## P substituting for Mo at the (112)[1-10] symmetric tilt grain boundary in C11b MoSi2, 1.22 solute atoms per nm²
DFT (PBEsol) results
remark: not checked against measurements
segregation energy at the most favourable site relative to the corresponding bulk MoSi2 site, negative if bound: -2.42 eV